regular Al-O bond near the interface of Al$_{2}$O$_{3}$-covered In$_{0.5}$Ga$_{0.5}$As(001) (cation-terminated), 1.3 Å into the amorphous Al2O3 from interface 1, the upper cation-terminated (001) face of In0.5Ga0.5As against Al2O3, total charge 0, reaction: among the atoms of Al-O + HF, a step that breaks O-H, O-Al and O-Al and forms In-O and O-H / r2SCAN (remark: one path at one site in one model; a more direct path may be much lower; only H's modes are counted, with one too many at the saddle; not checked against measurements) / zero-point energy contribution to the forward reaction barrier for hydrogen (¹H) -0.047 eV / ZPE correction to the forward barrier (D) -0.033 eV / ZPE(transition state) − ZPE(final state) for hydrogen -0.028 eV / ZPE correction to the reverse activation energy (D) -0.020 eV / reaction ZPE change, products minus reactants, with ¹H -0.018 eV / ZPE correction to the reaction energy (D) -0.013 eV